First-principles data

Q: What does DFT (r2SCAN) give for an In atom (bonded to 5 O and 1 H; to 5 O without the defect; 2.04 Å from the defect) at interstitial H (charge -1; as H on metal; nearest metals In at 1.9 Å, In at 2.0 Å, Ga at 2.8 Å, Ga at 3.2 Å and In at 3.4 Å) in amorphous oxide of In and Ga in the atomic ratio 3:1 (remark: not checked against measurements; a learned potential made the glass; usually not the lowest form at this charge; without the cell's charged background, about 0.2 eV higher per unit of positive charge; with the core hole its sign may differ)?
A: The initial-state In 1s binding energy relative to the average for indium in the defect-free film is -0.06 eV and the change in the atom's initial-state In 1s binding energy on introducing the defect is -0.12 eV.

Task: estimate the DFT (r2SCAN) result for an In atom (bonded to 5 O; to 6 O without the defect; 2.58 Å from the defect) at an O vacancy holding one H (charge -1; as H on metal; the missing O was bonded to 3 Ga; nearest metals In at 1.6 Å, Zn at 1.7 Å, In at 2.6 Å, Ga at 2.7 Å and Zn at 3.9 Å) in amorphous In-Ga-Zn oxide (In:Ga:Zn = 1:2:1) (remark: not checked against measurements; a learned potential made the glass; metals trap two of the electrons, and in HSE06 such forms are almost never as stable as charge +1; without the cell's charged background, about 0.2 eV higher per unit of positive charge; with the core hole its sign may differ).
Answer: initial-state In 1s binding energy relative to the average for indium in the defect-free film -0.09 eV and change in the atom's initial-state In 1s binding energy on introducing the defect -0.20 eV

Q: What does DFT (r2SCAN) give for an In atom (bonded to 5 O; 3.24 Å from the defect) at an O vacancy holding two H (charge +2; as one H on metal and a hydroxyl; the missing O was bonded to 2 In, 1 Ga and 1 Zn; nearest metals In at 1.6 Å, Ga at 2.4 Å, In at 2.5 Å, Zn at 2.8 Å and In at 3.7 Å) in amorphous phase of In-Ga-Zn-O with 4:1:1 cation stoichiometry (remark: not checked against measurements; a learned potential made the glass; without the cell's charged background, about 0.2 eV higher per unit of positive charge; with the core hole its sign may differ)?
A: The initial-state In 1s binding energy relative to the average for indium in the defect-free film is 0.13 eV and the change in the atom's initial-state In 1s binding energy on introducing the defect is -0.42 eV.

Q: What does DFT (r2SCAN) give for an In atom (neighbours O at 2.07, 2.08, 2.25 and 2.26 Å; H at 1.71 Å; nearest metal Zn at 2.96 Å; 1.71 Å from the defect) at an O vacancy holding two H (charge 0; as two H on metals; the missing O was bonded to 2 In and 2 Zn; nearest metals Zn at 2.1 Å, Zn at 2.2 Å, In at 2.2 Å, In at 2.5 Å and Zn at 3.5 Å) in amorphous In-Ga-Zn oxide (In:Ga:Zn = 1:1:2) (remark: not checked against measurements; a learned potential made the glass; with the core hole its sign may differ)?
A: The initial-state In 1s binding energy relative to the average for indium in the defect-free film is 0.41 eV and the change in the atom's initial-state In 1s binding energy on introducing the defect is 0.14 eV.

Q: What does DFT (r2SCAN) give for an In atom (bonded to 7 O; to 6 O without the defect; 3.64 Å from the defect) at an O vacancy holding one H (charge +1; as H on metal; the missing O was bonded to 2 Ga and 1 Zn; nearest metals Ga at 1.7 Å, Zn at 1.8 Å, Ga at 2.1 Å, Zn at 3.6 Å and In at 3.6 Å) in a-InGaZnO₄ (cooling rate 3 K/ps) (remark: not checked against measurements; a learned potential made the glass; includes a lasting rearrangement of the glass; without the cell's charged background, about 0.2 eV higher per unit of positive charge; with the core hole its sign may differ)?
A: The initial-state In 1s binding energy relative to the average for indium in the defect-free film is 0.15 eV and the change in the atom's initial-state In 1s binding energy on introducing the defect is -0.04 eV.

Task: estimate the DFT (r2SCAN) result for an In atom (bonded to 5 O; to 6 O without the defect; 2.35 Å from the defect) at an O vacancy (charge +2; the missing O was bonded to 2 In and 1 Ga; nearest metals In at 2.1 Å, In at 2.4 Å, Ga at 2.6 Å, Ga at 3.6 Å and In at 3.7 Å) in amorphous oxide of In and Ga in the atomic ratio 1:1 (remark: not checked against measurements; a learned potential made the glass; includes a lasting rearrangement of the glass; without the cell's charged background, about 0.2 eV higher per unit of positive charge; with the core hole its sign may differ).
Answer: initial-state In 1s binding energy relative to the average for indium in the defect-free film 0.01 eV and change in the atom's initial-state In 1s binding energy on introducing the defect 0.52 eV

Task: estimate the DFT (r2SCAN) result for an In atom (bonded to 5 O; 3.49 Å from the defect) at an O vacancy holding one H (charge -1; as H on metal; the missing O was bonded to 2 In and 1 Zn; nearest metals Ga at 1.1 Å, Zn at 1.8 Å, Zn at 2.0 Å, In at 3.3 Å and Zn at 3.4 Å) in amorphous In-Ga-Zn oxide (In:Ga:Zn = 3:1:1) (remark: not checked against measurements; a learned potential made the glass; it may ionize in a larger cell; metals trap two of the electrons, and in HSE06 such forms are almost never as stable as charge +1; without the cell's charged background, about 0.2 eV higher per unit of positive charge; with the core hole its sign may differ).
Answer: initial-state In 1s binding energy relative to the average for indium in the defect-free film 0.06 eV and change in the atom's initial-state In 1s binding energy on introducing the defect -0.28 eV

Q: What does DFT (r2SCAN) give for an In atom (bonded to 6 O; 3.74 Å from the defect) at interstitial H (charge -1; as a hydroxyl; nearest metals Zn at 2.4 Å, Zn at 2.5 Å, In at 2.7 Å, In at 2.7 Å and In at 3.5 Å) in amorphous oxide of In and Zn in the atomic ratio 5:1 (remark: not checked against measurements; a learned potential made the glass; it may ionize in a larger cell; metals trap two of the electrons, and in HSE06 such forms are almost never as stable as charge +1; includes a lasting rearrangement of the glass; without the cell's charged background, about 0.2 eV higher per unit of positive charge; with the core hole its sign may differ)?
A: The initial-state In 1s binding energy relative to the average for indium in the defect-free film is -0.36 eV and the change in the atom's initial-state In 1s binding energy on introducing the defect is -0.13 eV.